First-principles data

1. Ti3Pd3Au2 [P4/mmm]: DFT (r2SCAN) logarithmic derivative of the magnetic moment with respect to volume 2.37, modulus of hydrostatic compression 171 GPa
2. Sc4AgAl3 [Pmmm]: DFT (r2SCAN) minimum Sc–Al interatomic distance 2.93 Å, minimum Sc–Ag interatomic distance 2.94 Å
3. Tl3CeAc2Te6 [C2/m]: r2SCAN+rVV10 average Bader volume per Tl atom 33.3 Å3, average Bader volume per Ce atom 23.3 Å3, average Bader volume per Ac atom 27.7 Å3, average Bader volume per Te atom 47.6 Å3
4. GaSbO4 [Cmmm]: r2SCAN shifted to the HSE06 gap refractive index n (λ → ∞) 1.94, ε∞ 3.76, refractive index at 589 nm 1.97, Δn(λ → ∞) 0.091, birefringence value (Δn) at λ = 589 nm 0.087, Vd 36
5. Ge3Te2Se [P3m1]: r2SCAN+rVV10 shifted to the HSE06 gap theoretical E_onset − Eg 0.20 eV, threshold energy for direct absorption of 10 per micrometer 1.14 eV, direct optical absorption coefficient α at λ = 589 nm 94 per μm, maximum theoretical PV efficiency for a 0.5-micrometer-thick absorber (direct absorption only) 21.4 %
6. Hg2PO3F [Ibam]: r2SCAN shifted to the HSE06 gap refractive index n (λ → ∞) 1.91, ε∞ 3.64, refractive index at 589 nm 1.98, Δn(λ → ∞) 0.304, birefringence value (Δn) at λ = 589 nm 0.382, threshold energy for direct absorption of 1 per micrometer 3.64 eV
7. MnVF6 [P-1]: r2SCAN+U average manganese spin moment with its induced spin polarisation included 5 μB, average vanadium spin moment with its induced spin polarisation included 1 μB
8. Ti2Ni2Al [P42/mnm]: DFT (r2SCAN) partial DOS of Ti 3d states at EF per eV and Ti atom 0.82, partial DOS of Ni 3d states at EF per eV and Ni atom 0.31, partial DOS of Al 3p states at EF per eV and Al atom 0.34
9. In4Sn3Bi2 [C2/m]: r2SCAN+rVV10 Vzz at the Bi nucleus -10.9 ×10²¹ V/m², electric field gradient asymmetry η at the bismuth nucleus 0.08, magnitude of e²qQ/h at the Bi site 111 MHz, highest Bi NQR frequency 18.5 MHz
10. Ba4CaB3N6 [Im-3m]: DFT (r2SCAN) shear elastic modulus 26.1 GPa, elastic modulus 70.4 GPa, ν 0.35, D_calc 4.76 g/cm³, modulus of hydrostatic compression 76.3 GPa, A^U 0.52
11. CaHAt [P4/nmm]: r2SCAN+rVV10 shifted to the HSE06 gap refractive index n (λ → ∞) 2.21, ε∞ 4.86, refractive index at 589 nm 2.31, Δn(λ → ∞) 0.016, birefringence value (Δn) at λ = 589 nm 0.005, Vd 16
12. La2Ir2Pt2P3 [I-4m2]: DFT (r2SCAN) 5d orbital population per La atom (occupied states) 2.2, occupied La 5d band center relative to the Fermi level -3.58 eV, 4f orbital population per La atom (occupied states) 0.2, occupied La 4f band center relative to the Fermi level -2.55 eV, 5d orbital population per Ir atom (occupied states) 7.8, occupied Ir 5d band center relative to the Fermi level -3.58 eV
13. MnSbS2Br [C2/m]: r2SCAN+rVV10 shifted to the HSE06 gap refractive index n (λ → ∞) 2.81, ε∞ 7.91, refractive index at 589 nm 3.11, Δn(λ → ∞) 0.323, birefringence value (Δn) at λ = 589 nm 0.458, threshold energy for direct absorption of 1 per micrometer 2.70 eV
14. BaSrAu4 [P6/mmm]: DFT (r2SCAN) wavelength of the reflectance dip 420 nm, reflectance R(λ_dip) 29 %
15. K2SrFeO4 [I-4]: r2SCAN+U average Bader volume per K atom 19.3 Å3, average Bader volume per Sr atom 18.5 Å3, average Bader volume per Fe atom 10.0 Å3, average Bader volume per O atom 17.7 Å3
16. MgVRh2 [P4/mmm]: DFT (r2SCAN) minimum V–Rh interatomic distance 2.59 Å, minimum Mg–Rh interatomic distance 2.70 Å